Computed values

AlZn3Ba (I4mm, no. 107) was studied in DFT-r2SCAN, where its product of resistivity and electron mean free path along the c direction equals 16.19 10⁻¹⁶ Ω m².